crystal, space group, theory, remark, result, measured
FeSb2, Pnnm, DFT-r2SCAN, -, ΔH_f 0.07 eV/atom, formation enthalpy = -15.1 kJ/mol (298 K)
RbVCl6, No. 216, DFT-HSE06, -, calculated minimum direct band gap 1.86 eV, -
Sb4(AsO4)3(PO4), No. 11, "r2SCAN, averaged at 300 K", -, ⟨m_h*⟩ 1.25 m₀, -
AcTe, No. 225, DFT-PBEsol, -, atomic volume 35.9 Å3/atom, -
SrPt2Al2, P4/nmm, DFT-r2SCAN, -, average C_abs/V of a small sphere in water (λ = 700–1350 nm) 4.7 μm² per μm³; average C_abs/V of a small sphere in water (λ = 400–700 nm) 30.8 μm² per μm³, -
Ho4O5Cl2, No. 166, r2SCAN+D4, without LO-TO splitting, ω_max(Γ) 566 cm^-1, -
MnHfN2, I41/amd, DFT-r2SCAN, -, shear modulus of elasticity 133 GPa; modulus of elasticity 325 GPa, -
RbNa2BN2, No. 71, DFT-r2SCAN, -, density 2.93 g cm⁻³; energy relative to competing phases 149 meV atom⁻¹; crystal binding energy relative to isolated atoms 3.61 eV/atom, -